Simulation summary

Within r2SCAN+rVV10, a parallel bilayer of MgBr2 in AbC AbC stacking (sites lettered from the bottom, anions in capitals) (remark: not checked against measurements) is found to have a theoretical E_gap of 5.52 eV.
Within HSE06 on r2SCAN+rVV10 geometries, cation–anion codoped Pca2₁ ZrO2 (V on 12.5% of cation sites, N on 6.25% of anion sites) (no applied stress, one SQS realization with cell contents Zr28V4O60N4) (remark: not checked against measurements; the polar phase is strongly distorted; a more distorted form of the stress-free polar phase is lower) is found to have a theoretical E_gap (counting any defect levels) of 3.70 eV.
Within r2SCAN+rVV10, polar orthorhombic (Pca21) ZrO2 with Al on 12.5% of the cation sites and compensating vacancies on 3.12% of the O sites, with the dopants filling adjacent cation planes in turn, normal to the polar phase's c axis (stress-free, Zr28Al4O62 cell) (remark: not checked against measurements; the polar phase is strongly distorted) is found to have a theoretical E_gap (counting any defect levels) of 4.13 eV.
Within HSE06 on r2SCAN+rVV10 geometries, Pbcn-phase Hf0.5Zr0.5O2 with Y and Ta substituting 6.25% and 6.25% of the cations, respectively (in-plane cell vectors of the polar phase's (001) plane scaled by 0% biaxial strain, own orientation of lowest energy, one special quasi-random Hf14Zr14Y2Ta2O64 cell) (remark: not checked against measurements) is found to have a theoretical E_gap (counting any defect levels) of 5.77 eV.
Within HSE06 on r2SCAN+rVV10 geometries, Pca2₁ Hf0.5Zr0.5O2 (Hf16Zr16O64 SQS (one configuration), (011) film strained biaxially by +3%, collective polarization reversal with role reversal of polar and spacer layers) is found to have a theoretical E_gap (at the transition state) of 6.06 eV.
Pca2₁ ZrO2 ((011) film under -2% biaxial strain, lowest of the unconstrained polarization-reversal paths found, 32 f.u. reversed) was studied in HSE06 on r2SCAN+rVV10 geometries, where its theoretical E_gap (at the transition state) equals 5.62 eV.
Within DFT-LDA, barium-doped ZrO2 in the polar Pca2_1 phase, Ba on 6.25% of cation sites with compensating V_O on 3.12% of O sites (in-plane cell vectors of the polar phase's (001) plane scaled by 0% biaxial strain, own orientation of lowest energy, one special quasi-random Zr30Ba2O62 cell) (remark: not checked against measurements) is found to have a theoretical E_gap (counting any defect levels) of 3.62 eV.
cation–anion codoped Pca2₁ ZrO2 (V on 3.12% of cation sites, N on 1.56% of anion sites) (zero stress, single Zr31VO63N SQS, lowest-energy unconstrained switching path found, 32 f.u. reversed) was studied in HSE06 on r2SCAN+rVV10 geometries, where its theoretical E_gap (at the transition state) equals 3.99 eV.
Within HSE06 on r2SCAN+rVV10 geometries, lanthanum-doped ZrO2 in the polar Pca2_1 phase, La on 6.25% of cation sites with compensating V_O on 1.56% of O sites ((111)-oriented film at +2% biaxial strain, single Zr30La2O63 special quasirandom structure, lowest unconstrained polarization-switching path found for 32 formula units) is found to have a theoretical E_gap (at the transition state) of 4.85 eV.
Within DD-PBE0 on r2SCAN+rVV10 geometries, antimony-doped, titanium-deficient rutile TiO2 (4 Sb_Ti and 1 Ti vacancy per 12-formula-unit supercell) (lowest-energy config. found, stress = 0, s.g. Pmm2) (remark: not checked against measurements; the rutile cell can't hold a distortion that may lower it) is found to have a theoretical E_gap of 3.49 eV.
wurtzite-type GaN with calcium substituted on 8.33% and silicon on 8.33% of the cation sites ((0001) film, -2% biaxial strain, Ga40Ca4Si4N48 SQS cell, homogeneous polarization switching via the h-BN-like structure) was studied in HSE06 on r2SCAN+rVV10 geometries, where its theoretical E_gap (at the transition state) equals 2.41 eV.
monolayer PbSnSSe in the SnS structure (Sn, S above, Pb, Se below) (initialized with a polar distortion and relaxed) was studied in DFT-LDA (remark: not checked against measurements), where its theoretical E_gap equals 1.11 eV.
Within HSE06 on r2SCAN+rVV10 geometries, an antiparallel ZnCl2 bilayer built from CdI2-type layers, AbC AcB stacked (sites labeled bottom to top, uppercase for anions and lowercase for cations) (remark: not checked against measurements) is found to have a theoretical E_gap of 6.03 eV.
scandium-doped HfO2 in the polar Pca2_1 phase, Sc on 6.25% of cation sites with compensating V_O on 1.56% of O sites (Hf30Sc2O63 SQS (one configuration), (001) film strained biaxially by -2%, collective polarization reversal with role reversal of polar and spacer layers) was studied in HSE06 on r2SCAN+rVV10 geometries, where its theoretical E_gap (at the transition state) equals 5.66 eV.
Within DFT (PBEsol), Sc-doped monoclinic Hf0.75Zr0.25O2 (P21/c) with Sc on 12.5% of cation sites and charge-compensating vacancies on 3.12% of O sites (no applied stress, one SQS realization with cell contents Hf21Zr7Sc4O62) (remark: not checked against measurements) is found to have a theoretical E_gap (counting any defect levels) of 3.55 eV.
Sc,Mo co-doped antipolar orthorhombic Pbca HfO2 with 6.25% Sc and 3.12% Mo on the cation sites (no applied stress, one SQS realization with cell contents Hf29Sc2MoO64) was studied in HSE06 on r2SCAN+rVV10 geometries (remark: not checked against measurements), where its theoretical E_gap (counting any defect levels) equals 3.17 eV.